Computed values

* (112̄0) 180° domain wall in wurtzite BN, armchair inversion domain boundary: r2SCAN+rVV10 mean B bond length in the bulk-like region of a domain 1.563 Å, average boron bond length at the domain wall 1.555 Å, avg. B bond length, DW migration TS 1.551 Å